Formula; Space group; Case; Functional; Remark; Formation energy [eV]
HfPt6Cu; P4/mmm; neutral H interstitial, 32-atom cell, from the pure elements; HSE06 hybrid DFT; doubtful: it includes the strain energy of another functional's geometry; 0.04